Al₄Mo₂Zr (space group I4/mmm) was studied in r²SCAN, where its Zr 4d PDOS per atom integrated over occupied states equals 3.1, its band center ε_4d − EF of occupied Zr states equals -2.02 eV, its Mo 4d PDOS per atom integrated over occupied states equals 5.5, its band center ε_4d − EF of occupied Mo states equals -2.45 eV, its Al 3p PDOS per atom integrated over occupied states equals 2.2 and its band center ε_3p − EF of occupied Al states equals -3.39 eV.